Simulation summary

c-silicon, substitutional Mg, charge +1, spin 3/2, about Td symmetry, nucleus: Si with 4 Si at 2.35 to 2.36 Å, 5.93 Å from the atom with the most spin, mean of 12 alike by HSE06 hybrid DFT (remark: the isotropic part lacks core polarization) -> ²⁹Si isotropic hyperfine coupling constant -4.33 MHz, silicon-29 dipolar hyperfine coupling constant (A∥ − A_iso)/2 -1.73 MHz